First-principles data

Cd4TeSe2S (P-42m)
functional: r2SCAN meta-GGA
cell volume per atom: 29 Å³/atom

Ti2WMoSi4 (titanium tungsten molybdenum silicide) (Pmm2, #25), neutral W-on-Ti antisite defect (W(Ti)) (next to 4 Mo, 6 Si and 2 Ti), 32-atom cell
functional: r2SCAN meta-GGA
density of electronic states g(E) within roughly 0.4 eV on either side of the Fermi level: 0.409 states/eV per atom

Mo2As3P (Cm, #8)
functional: LAK
remark: doubtful: it includes the strain energy of another functional's geometry
formation enthalpy: -0.2 eV per atom

orthorhombic PtSi (Pnma, #62), (100)-oriented surface, 11.2 Å film
functional: DFT (PBEsol)
vacuum work function: 5.1 eV
expt.: PtSi (Pnma): work function 5.4 eV (300 K)

AlGa3Sb4 (aluminum gallium antimonide) (P3m1, #156)
functional: DFT-LDA
remark: doubtful: it includes the strain energy of another functional's geometry
excess enthalpy over a mechanical mixture of P63mc AlSb and P63mc GaSb: 2.087 meV per atom

Hg2Zn3SeTe4 (Imm2), (010) surface, 6.5 Å film
functional: PBE+D3
calculated minimum direct band gap: 1.123 eV

TiGeO4 (P63mc)
functional: DFT (PBEsol)
one-third of the trace of the high-frequency dielectric tensor: 2.642
direction-averaged n(0): 1.625
signed birefringence (nε − nω): 0.003

Ti-Al compound TiAl4 (C2/m, #12), (001)-oriented surface, 10.2 Å film
functional: DFT-LDA
specific surface energy: 1.4 J/m²

WSSe (P-3m1)
functional: PBE+D3(BJ)
cell volume per atom: 19 Å³/atom

W3MoSe8 (P-6m2), neutral Se vacancy (site 4 of 4), 36-atom cell
functional: PBE+D3(BJ)
calculated widest gap in the density of states around EF: 0.269 eV
calculated HOMO-LUMO energy gap ΔEHL: 0.260 eV

D019 MoRh3 (P63/mmc), neutral Rh vacancy, 24-atom cell, Mo-rich
functional: DFT (PBE)
formation energy E_f: 1.9 eV

rutile VO2, (100)-oriented surface, 4.5 Å film
functional: DFT (PBEsol)
average distance from each atom to its closest neighbor: 1.790 Å
distance between the top and bottom atomic planes of the slab: 4.147 Å
shortest interatomic distance: 1.787 Å